Calculated properties

In-Zn-O in the amorphous phase (In:Zn at. ratio 1:1), O atom (bonded to 1 In and 3 Zn; 2.78 Å from the defect) at interstitial H (charge -1; as a hydroxyl; nearest metals Zn at 2.4 Å, Zn at 2.5 Å, In at 2.5 Å, In at 2.6 Å and In at 2.7 Å); LAK on r2SCAN geometries (remark: such values missed their lab check; a learned potential made the glass; it may ionize in a larger cell; metals trap two of the electrons, and in HSE06 such forms are almost never as stable as charge +1; includes a lasting rearrangement of the glass; the sign means little, as η is near 1); C_Q(¹⁷O): 2.84 MHz
amorphous In-Ga-Zn-O (In:Ga:Zn = 1:3:2), O atom (bonded to 1 In, 1 Ga and 1 Zn; 2.93 Å from the defect) at an O vacancy holding one H (charge -1; as H on metal; the missing O was bonded to 2 In and 1 Ga; nearest metals In at 1.4 Å, In at 1.8 Å, Ga at 2.3 Å, Zn at 3.4 Å and Zn at 3.4 Å); LAK on r2SCAN geometries (remark: such values missed their lab check; a learned potential made the glass; metals trap two of the electrons, and in HSE06 such forms are almost never as stable as charge +1); C_Q(¹⁷O): 6.04 MHz
bare α-quartz SiO2(0001), closed by siloxane bridges, etch step (*O)4Si + HF(g) → (*O)3SiF + *OH (HF breaking the Si-O back bond), 1.44 nm² cell; ωB97M-V//r2SCAN+rVV10 with a CCSD(T) cluster correction (remark: r2SCAN+rVV10 missed its lab check on barriers; a higher saddle may lie on the way); E_a from the adsorbed state: 1.92 eV; relative energy of the transition state, with the separated reactants as zero: 1.70 eV; backward barrier from an intermediate: 0.56 eV
H3O⁺-mediated hydrolysis of the Si–N bond of the SiO_xN_y model cluster Si(OSiH3)3-NHSiH3 in water, 3 further explicit waters, etchant at 1 mol/L, associative path; ωB97M-V/SMD//B3LYP-D4 (remark: this method missed its lab check); complexation free energy at 25 °C (reactant complex minus separated reactants): 37.3 kJ/mol; G_rel of the 1st TS (forming Si–O bond, 25 °C, zero at separated reactants): 53.1 kJ/mol; Gibbs free energy change for forming the intermediate adduct from the separated reactants at 25 °C: 37.8 kJ/mol; Gibbs free energy of TS2 (Si–N bond cleavage with H transfer) relative to the separated reactants at 25 °C: 52.4 kJ/mol; ΔG of the product complex vs. separated reactants (25 °C): -22.2 kJ/mol
bare Mo(110), reaction SiH2* → SiH* + H* (further dissociation; following SiH4 → SiH3* + H* and then SiH3* → SiH2* + H*; the grafted Si is bonded to four Mo of the surface), 1.12 nm² cell; RPBE//r2SCAN+rVV10 (remark: not checked against measurements); energy of the products relative to the reactants: -0.13 eV; ΔE_r to the product at the lowest-energy site found: -0.36 eV
amorphous HfO2 on amorphous SiO2, O atom (bonded to 3 Hf at 2.04 to 2.11 Å; 4.2 Å from the defect's centre; 1.6 Å into the amorphous HfO2 from the interface) at interstitial H (charge +1; 4.6 Å into the amorphous HfO2 from the interface) in a stack; PBEsol ΔSCF on HSE06 geometries (remark: atoms' shifts narrowly missed their lab check; one small model of the interface); O 1s core-level shift with respect to the mean binding energy in the interior of a-HfO2 without the defect: 0.71 eV; initial-state contribution to the O 1s core-level shift relative to the mean line position inside defect-free amorphous HfO2: 0.54 eV; final-state contribution to the O 1s core-level shift relative to the mean line inside defect-free amorphous HfO2: 0.17 eV
gaseous AsH2(OMe), name: methoxyarsine; CCSD(T)//ωB97X-D3(BJ) (remark: not checked against measurements; the ion is at best metastable); EA (adiabatic): -0.41 eV; VDE of the anion: 0.60 eV
SiH2(NHtBu)2 adsorbed on bare Si(100), with buckled dimers (p(2×2)), coverage 0.42 per nm², reacted: split into SiC8H21N2 (on Si) and H (on Si), 1 Si-H bond opened; rev-vdW-DF2//r2SCAN+rVV10 (remark: the same calculation in r2SCAN+rVV10 missed its lab check; other products may be lower); E_ads for reactive adsorption from the gas phase (negative if exothermic): -3.10 eV
bare ruthenium(0001), bis(ethylcyclopentadienyl)ruthenium adsorbed on a full inhibitor layer of methoxytrimethylsilane (bound by SiMe3(OMe) → SiC4H11O* + ½ H2; 2.5 per nm²), 1.57 nm² cell; r2SCAN+rVV10 (remark: not checked against measurements); molecular adsorption energy (negative if bound): -0.71 eV
a 5-atom Mo cluster on bare monoclinic HfO2(-111), lowest form found, unreacted with the surface; rev-vdW-DF2 (remark: the same calculation in r2SCAN+rVV10 missed its lab check; rests on an intact structure that is metastable against reacting with the surface); energy gain per atom on clustering of isolated adatoms (positive if clustering is favourable): 2.96 eV; adatom detachment energy (one atom, final state an isolated adatom): 3.51 eV
SiH2Cl2/β-Si3N4(0001) with 6.0 OH and 6.0 NH per nm², coverage 0.67 per nm², intact; RPBE-D3//r2SCAN+rVV10 (remark: not checked against measurements; the surface is metastable, as it has a lower form); E_slab+ads − E_slab − E_ads,free: -0.38 eV
Ta-for-W substitution in a freestanding 2H-phase WTe2 monolayer; r2SCAN+rVV10; stable defect charge q (E_F = midgap): -1 e